1. pristine W(110), butylphosphonic acid adsorbed, 1.13 nm² slab cell, gas phase at 10 Pa: transition-state theory on r2SCAN+rVV10 log10 of the equilibrium fractional coverage by the intact molecule, ignoring reactions (250 °C) 0.0
2. pristine Ru(0001), tetrakis(dimethylamido)hafnium adsorbed on a full inhibitor layer of butanal (bound by butanal → C4H7O* + ½ H2; 3.8 per nm²), less one molecule per cell,, 1.57 nm² slab cell, gas phase at 10 Pa: transition-state theory on optB88-vdW//r2SCAN+rVV10 (remark: not checked against measurements; with estimated vibrations) log10 of the equilibrium fractional coverage by the intact molecule, ignoring reactions (250 °C) -10.2